* AlC4HfNb2 in Pmmm: LAK formation enthalpy -0.5 eV/atom
* potassium gallium disulfide in I4/mcm: DFT (PBEsol) (remark: without LO-TO splitting) maximum zone-center phonon frequency (no LO-TO splitting) 376 1/cm
* AlCuMo2 in P4/mmm, lattice fixed to that of Ti2CuAl: HSE03 density of states within about 0.2 eV of the Fermi energy 0.427 states/eV per atom, mean Fermi velocity ⟨vF⟩ 5.720 10⁵ m/s
* Ag2HgPbTe4 in I-42m: HSE06 hybrid DFT calculated band gap Eg 0.0 eV